| Compound | Space group | Case | Method | Result | expt. |
|---|---|---|---|---|---|
| NiCoMn2Te4 | P1 | - | r2SCAN | density 5.43 g/cm³; signed distance to the hull of all other phases (positive above) 114 meV atom⁻¹; E_coh 3.38 eV atom⁻¹ | - |
| strontium nitride bromide | R-3m | - | r²SCAN+rVV10 | density 4.63 g/cm³; signed distance to the hull of all other phases (positive above) -117 meV atom⁻¹; E_coh 4.11 eV atom⁻¹ | - |
| KSc2F7 | Cmmm | - | r2SCAN | density 3.12 g/cm³; signed distance to the hull of all other phases (positive above) -25 meV atom⁻¹; E_coh 5.55 eV atom⁻¹ | - |
| Er3Rh5Al2 | R-3m | - | r2SCAN | density 10.58 g/cm³; electronic DOS g(EF) 0.332 per eV per atom | - |
| Ce3Ni2B2N3 | I4/mmm | non-spin-polarized | r2SCAN | density 7.79 g/cm³; E_coh 6.02 eV atom⁻¹; electronic DOS g(EF) 1.117 per eV per atom | - |
| Lu2SeF4 | P4/mbm | - | r2SCAN | density 6.82 g/cm³; signed distance to the hull of all other phases (positive above) 44 meV atom⁻¹; E_coh 5.90 eV atom⁻¹ | - |
| Li2Bi2Ta2O9 | Pbam | - | r2SCAN | density 7.54 g/cm³; signed distance to the hull of all other phases (positive above) 168 meV atom⁻¹; E_coh 5.52 eV atom⁻¹ | - |
| Ba2CuReO6 | P63mc | no spin | r2SCAN | density 7.38 g/cm³; E_coh 5.50 eV atom⁻¹ | - |
| NaFe2VN4 | Pmn21 | - | r2SCAN | density 4.21 g/cm³; signed distance to the hull of all other phases (positive above) 47 meV atom⁻¹; E_coh 4.75 eV atom⁻¹ | - |
| LiAlSi2O6 | I-4 | - | r²SCAN+D4 | density 2.58 g/cm³; signed distance to the hull of all other phases (positive above) 56 meV atom⁻¹ | LiAlSi2O6 (spodumene, C2/c): density = 3.18 g/cm³ (natural gem) |
| AuSbTe | C2/c | - | r²SCAN+rVV10 | density 9.09 g/cm³; E_coh 3.16 eV atom⁻¹ | - |
| PbSnS3 | P21/m | - | r2SCAN | density 5.37 g/cm³; signed distance to the hull of all other phases (positive above) 106 meV atom⁻¹; E_coh 3.45 eV atom⁻¹ | PbSnS3 (orthorhombic, Pnma): density = 5.96 g/cm³ |
| Mo2NiB2H | P4/mbm | - | r2SCAN | density 8.52 g/cm³; signed distance to the hull of all other phases (positive above) 120 meV atom⁻¹; E_coh 5.40 eV atom⁻¹; electronic DOS g(EF) 0.55 per eV per atom | - |
| NaCoTiO4 | P21/m | - | r²SCAN+U | density 4.02 g/cm³; signed distance to the hull of all other phases (positive above) 40 meV atom⁻¹ | - |
| K2IBr3 | R-3m | - | r2SCAN | density 2.88 g/cm³; signed distance to the hull of all other phases (positive above) 40 meV atom⁻¹; E_coh 2.49 eV atom⁻¹ | - |
| K2Cd3Pb | P63/mmc | - | r2SCAN | density 5.69 g/cm³; signed distance to the hull of all other phases (positive above) 60 meV atom⁻¹; E_coh 1.44 eV atom⁻¹; electronic DOS g(EF) 0.57 per eV per atom | - |
| MnSb2S4 | P21/m | - | r²SCAN+rVV10 | density 4.41 g/cm³; E_coh 3.51 eV atom⁻¹ | MnSb2S4 (Pnma): density = 4.512 g/cm³ (single crystal, 295 K, X-ray density, single-crystal X-ray diffraction) |
| CsKAu2 | C2/c | - | r2SCAN | density 6.48 g/cm³; signed distance to the hull of all other phases (positive above) 28 meV atom⁻¹; E_coh 2.42 eV atom⁻¹ | - |
| Ac4Cu3TeO12 | P-1 | - | r2SCAN | density 8.95 g/cm³; signed distance to the hull of all other phases (positive above) 0 meV atom⁻¹; E_coh 5.48 eV atom⁻¹ | - |
| BaSr3Ag | Amm2 | - | r2SCAN | density 3.41 g/cm³; E_coh 2.13 eV atom⁻¹; electronic DOS g(EF) 0.76 per eV per atom | - |
| InTaSe2 | P-6m2 | - | r²SCAN+rVV10 | density 8.07 g/cm³; signed distance to the hull of all other phases (positive above) -17 meV atom⁻¹; E_coh 4.84 eV atom⁻¹; electronic DOS g(EF) 0.36 per eV per atom | - |
| Mn5Co7B6 | Pmm2 | - | r2SCAN | density 7.53 g/cm³; signed distance to the hull of all other phases (positive above) 20 meV atom⁻¹; E_coh 5.12 eV atom⁻¹; electronic DOS g(EF) 0.40 per eV per atom | - |
| ThRh6As4 | P-6m2 | - | PBEsol | density 11.14 g/cm³; electronic DOS g(EF) 0.49 per eV per atom | - |
| Mg2Ni4GeO8 | I4/mmm | - | PBEsol | density 5.66 g/cm³ | - |